* Ru2NiCuAl4 (Pmmm, #47): vdW-DF density of states N(E) averaged over approximately EF ± 0.4 eV 0.297 states/eV per atom
* Nb3Se4 (P63/m, #176): DFT (r2SCAN) density of states N(E) averaged over approximately EF ± 0.4 eV 0.427 states/eV per atom
* La8P3NS3 (R-3m, #166), Se atom occupying a S lattice site, 1/6 substitution: DFT (r2SCAN) density of states N(E) averaged over approximately EF ± 0.4 eV 0.605 states/eV per atom
* IrSn2 (Fm-3m, #225), Ge atom occupying a Sn lattice site, x_Ge = 12.5%: hybrid DFT (HSE06) density of states N(E) averaged over approximately EF ± 0.4 eV 0.385 states/eV per atom
* TiNbRu2 (P4/mmm), neutral Ti-on-Nb antisite, 32-atom cell: DFT (PBEsol) density of states N(E) averaged over approximately EF ± 0.4 eV 0.723 states/eV per atom
* IrCuB (Fdd2, #43), neutral Ir antisite on the B site, 24 atoms per supercell: DFT (r2SCAN) density of states N(E) averaged over approximately EF ± 0.4 eV 0.395 states/eV per atom
* Mg2LaPt2 (P2/m), In substituting for Mg, 1 in 12: hybrid DFT (HSE06) density of states N(E) averaged over approximately EF ± 0.4 eV 0.435 states/eV per atom
* Sc2FePt (Fm-3m, #225), Al atom occupying a Fe lattice site, 1/8 substitution: BLYP density of states N(E) averaged over approximately EF ± 0.4 eV 0.552 states/eV per atom, DOS spin polarization near EF 7.69 %, largest single-site spin moment (m_max) 0.766 Bohr magnetons
* Ni9GeSb2 (P4/mmm, #123): DFT (r2SCAN) density of states N(E) averaged over approximately EF ± 0.4 eV 0.684 states/eV per atom
* Pd3Te2 (Cmcm), Cd substituting for Pd (9-fold site), 16.7% Cd: DFT (r2SCAN) density of states N(E) averaged over approximately EF ± 0.4 eV 0.471 states/eV per atom
* Zr3IrRhAuZn3 (P3, #143), Li atom occupying a Zn lattice site, 1/9 substitution: DFT (PBEsol) density of states N(E) averaged over approximately EF ± 0.4 eV 0.606 states/eV per atom
* RuAl6Si2 (P31m), neutral Al-on-Si antisite, 27-atom cell: r²SCAN+SOC density of states N(E) averaged over approximately EF ± 0.4 eV 0.298 states/eV per atom
* CaCu2Al2 (P4/nmm, #129), neutral interstitial N atom, 30 atoms per supercell: r²SCAN-L density of states N(E) averaged over approximately EF ± 0.4 eV 0.429 states/eV per atom
* NiCuAl2 (Cm, #8): DFT-LDA density of states N(E) averaged over approximately EF ± 0.4 eV 0.533 states/eV per atom
* Mg6ZnAl (P3m1, #156), neutral Zn antisite on the Mg site (site 2 of 2), 72 atoms per supercell: hybrid DFT (HSE06) density of states N(E) averaged over approximately EF ± 0.4 eV 0.342 states/eV per atom
* Sn2Ge7C3 (Cm, #8), neutral missing Ge atom (site 2 of 7), 48 atoms per supercell: DFT (PBEsol) (remark: doubtful: it relaxed to a cell whose proportions differ from the given one's by over 8%) density of states N(E) averaged over approximately EF ± 0.4 eV 0.159 states/eV per atom
* Li3ZnSc8Ni4 (I4/mmm, #139): GAM density of states N(E) averaged over approximately EF ± 0.4 eV 0.969 states/eV per atom, mixing enthalpy with respect to P4/mmm LiSc2Ni and P4/mmm ZnSc2Ni 3.018 meV atom⁻¹
* TiTa2W5 (I4/mmm, #139), neutral W antisite on the Ti site, 32 atoms per supercell: SG4 density of states N(E) averaged over approximately EF ± 0.4 eV 0.736 states/eV per atom
* quadruple perovskite SrFe4Cu3O12, Ag atom occupying a Cu lattice site, 1/6 substitution: DFT (r2SCAN) (remark: doubtful) density of states N(E) averaged over approximately EF ± 0.4 eV 0.249 states/eV per atom, DOS spin polarization near EF 10.13 %, total spin moment per cell 27.07 Bohr magnetons, largest single-site spin moment (m_max) 3.314 Bohr magnetons
* LaAgIn5 (P4/mmm, #123), neutral missing In atom (11-fold site), 28 atoms per supercell: r²SCAN+SOC density of states N(E) averaged over approximately EF ± 0.4 eV 0.434 states/eV per atom
* ordered InAs0.5Sb0.5 (P4/nmm, #129): rMS-RPBEl density of states N(E) averaged over approximately EF ± 0.4 eV 0.379 states/eV per atom
* Ti5VN3 (Cmmm, #65), C atom occupying a N lattice site (site 4 of 4), 1/12 substitution: SOGGA11 density of states N(E) averaged over approximately EF ± 0.4 eV 0.582 states/eV per atom
* Ir14PtAl3 (Pm, #6), closely spaced dopants: hybrid DFT (HSE06) density of states N(E) averaged over approximately EF ± 0.4 eV 0.633 states/eV per atom
* Hf3CuZn8 (Cm, #8), neutral interstitial N atom, 36 atoms per supercell: HSE12s density of states N(E) averaged over approximately EF ± 0.4 eV 0.423 states/eV per atom
* L21 MnFe2Si, Be atom occupying a Fe lattice site, x_Be = 25%: HLE17 density of states N(E) averaged over approximately EF ± 0.4 eV 0.666 states/eV per atom, DOS spin polarization near EF -33.07 %, total spin moment per cell 11.25 Bohr magnetons, largest single-site spin moment (m_max) 3.083 Bohr magnetons
* Pt4Ag (C2/m, #12): WC density of states N(E) averaged over approximately EF ± 0.4 eV 1.212 states/eV per atom
* ordered BaMg0.5Zn1.5Au2 (P-4m2, #115), neutral missing Au atom (site 3 of 3), 30 atoms per supercell: DFT (r2SCAN) density of states N(E) averaged over approximately EF ± 0.4 eV 0.483 states/eV per atom
* Ag2CuAl4 (R3m, #160), Pb atom occupying an Al lattice site (next to 3 Ag, 6 Al and 3 Cu), 1/16 substitution: SOGGA density of states N(E) averaged over approximately EF ± 0.4 eV 0.341 states/eV per atom
* TiMo3Se7Te (P1), Cl substituting for Se (site 3 of 7), 1 in 14: r²SCAN+rVV10+SOC density of states N(E) averaged over approximately EF ± 0.4 eV 0.342 states/eV per atom
* Ti2CN (P-1, #2): hybrid DFT (HSE06) density of states N(E) averaged over approximately EF ± 0.4 eV 0.248 states/eV per atom
* Ca3Ag2Ga (P4/mmm, #123), La atom occupying a Ca lattice site (next to 8 Ag), x_La = 8.33%: GAM (remark: doubtful) density of states N(E) averaged over approximately EF ± 0.4 eV 0.894 states/eV per atom
* SnSi3C (R3m), neutral Si vacancy (site 6 of 6), 40-atom cell: DFT-LDA density of states N(E) averaged over approximately EF ± 0.4 eV 0.155 states/eV per atom